formula & symmetry & system & theory & median free path (heat carriers) [nm] & median speed (heat carriers) [km/s] & median lifetime (heat carriers) [ps] \\
\hline
Sc11Ge10 & I4/mmm & at 300 K & DFT-r2SCAN & 31 & 3.0 & 8.6 \\
SiAsSe3 & R-3, No. 148 & T = 300 K & r2SCAN+rVV10 & 25 & 2.1 & 9.4 \\
K2Pd3S4 & Fddd, No. 70 & T = 300 K & DFT-r2SCAN & 5.5 & 1.6 & 3.5 \\
BiAuO3 & Pnma, No. 62 & T = 300 K & r2SCAN+rVV10 & 33 & 1.9 & 16 \\
Pd4Se & P-421c, No. 114 & T = 300 K & DFT-r2SCAN & 11 & 1.7 & 5.5 \\
Al2Se3 & Cc & at 600 K & DFT-r2SCAN & 40 & 2.1 & 18 \\
stannite-type CuZn2GaS4 & - & T = 600 K & DFT-r2SCAN & 130 & 2.9 & 43 \\
trirutile Cr2MoO6 & - & T = 600 K & r2SCAN+U & 28 & 4.2 & 5.5 \\
BiCoO(PO4) & P21/c, No. 14 & T = 300 K & r2SCAN+U & 31 & 2.3 & 12 \\
Zn2SiO4-III & Pnma, No. 62 & T = 300 K & DFT-r2SCAN & 120 & 2.8 & 39 \\
Mg6TiO8 & Fm-3m, No. 225 & T = 300 K & DFT-r2SCAN & 44 & 5.4 & 7.6 \\
VO2(A) & P4/ncc, No. 130 & T = 300 K & r2SCAN+U & 72 & 3.6 & 13 \\
ZnGaAlTe4 & I-4, No. 82 & T = 600 K & r2SCAN+rVV10 & 48 & 1.9 & 24 \\
SnGeMoO6 & P42nm, No. 102 & T = 300 K & DFT-r2SCAN & 30 & 3.7 & 7.2 \\
KNaZnO2 & C2/c, No. 15 & T = 300 K & DFT-r2SCAN & 2.7 & 2.4 & 1.2 \\
Al2CTe & I-42d & at 600 K & DFT-r2SCAN & 76 & 3.2 & 21 \\
LaCuZnP2 & P3m1 & at 600 K & DFT-r2SCAN & 14 & 2.5 & 5.2 \\
Na3MoO3F3 & R3, No. 146 & T = 300 K & DFT-r2SCAN & 14 & 2.6 & 4.9 \\
Mg3Al2N4 & C2/c, No. 15 & T = 300 K & DFT-r2SCAN & 45 & 6.0 & 6.3 \\
Cu2Sc2Ge4O13 & P21/m, No. 11 & T = 300 K & DFT-r2SCAN & 58 & 2.6 & 14 \\
NaLi3GeO4 & I41/a & at 300 K & DFT-r2SCAN & 17 & 3.3 & 4.4 \\
CaMn(CO3)2 & R-3 & at 600 K & r2SCAN+U & 6.0 & 3.3 & 1.6 \\
LaY2ScSe6 & R3 & at 600 K & r2SCAN+rVV10 & 20 & 1.9 & 8.7 \\
Zn3GaRhO6 & R3m, No. 160 & T = 300 K & DFT-r2SCAN & 71 & 3.2 & 24 \\